Computed values

Q: What does RPBE on r2SCAN geometries give for Ru dissolved in iridium oxide (IrO₂) (P4₂/mnm, No. 136) (rich conditions defined by equilibrium with the elemental solids or by vacancy formation energies falling to zero, other intermetallic or compound phases disregarded) (remark: the same calculation in r2SCAN missed its lab check; this route is in doubt)?
A: The equilibrium activation energy for diffusion by the Ir vacancy mechanism, relative to its most stable site (Ir-rich limit) is 6.09 eV and the equilibrium activation energy for diffusion by the Ir vacancy mechanism, relative to its most stable site (O-rich limit) is 4.27 eV.